DFT results

- Ba2Nb5O9 in P4/mmm, no. 123, Ta_Ba, 1 out of 4: PBEsol electronic DOS in a window of about ±0.4 eV centered on the Fermi energy 0.222 states/eV per atom
- Au3Cu13 in Amm2, Ga substituting for Au (next to 2 Au and 10 Cu), 1 in 6: HSE06 electronic DOS in a window of about ±0.4 eV centered on the Fermi energy 0.219 states/eV per atom
- F6NbV in Fm-3m, no. 225, Vac_Nb^{0}, 32-atom supercell: LDA (remark: not the ground state) electronic DOS in a window of about ±0.4 eV centered on the Fermi energy 0.727 states/eV per atom, spin polarisation of the electronic states near the Fermi level 15.67 %, net spin magnetisation per cell 7.049 Bohr magnetons, maximum local spin moment 2.351 Bohr magnetons
- HfSi2Ta3 in Fmm2, no. 42: r2SCAN electronic DOS in a window of about ±0.4 eV centered on the Fermi energy 0.525 states/eV per atom
- AuLa2Si2Zn in P-6m2, no. 187, V_La^{0}, 24-atom supercell: PBEsol electronic DOS in a window of about ±0.4 eV centered on the Fermi energy 0.524 states/eV per atom
- TiNb2WAl12 in Cmm2, neutral Nb-on-Al antisite (next to 8 Al, 3 Nb and 1 W), 48-atom cell: BEEF-vdW electronic DOS in a window of about ±0.4 eV centered on the Fermi energy 0.295 states/eV per atom
- Sc5In4Ga in P4/mmm, neutral Sc-on-Ga antisite, 40-atom cell: r2SCAN electronic DOS in a window of about ±0.4 eV centered on the Fermi energy 0.847 states/eV per atom
- L21 AlCu2Ti, Pt_Cu, 1 out of 16: r2SCAN electronic DOS in a window of about ±0.4 eV centered on the Fermi energy 0.393 states/eV per atom
- L10 NiPt in P4/mmm, Ag substituting for Ni, 1 in 16: PBEsol electronic DOS in a window of about ±0.4 eV centered on the Fermi energy 1.474 states/eV per atom, spin polarisation of the electronic states near the Fermi level -33.23 %, net spin magnetisation per cell 15.59 Bohr magnetons, maximum local spin moment 0.754 Bohr magnetons
- Al8Cu2IrRu in P422, no. 89: MS1 electronic DOS in a window of about ±0.4 eV centered on the Fermi energy 0.421 states/eV per atom
- Al3Ni2Ru2Ti in Cm, no. 8: HSE06 electronic DOS in a window of about ±0.4 eV centered on the Fermi energy 0.307 states/eV per atom
- ordered ScAs0.25Sb0.75 in Cmmm, no. 65, Se_As, 1 out of 4: SOGGA electronic DOS in a window of about ±0.4 eV centered on the Fermi energy 0.238 states/eV per atom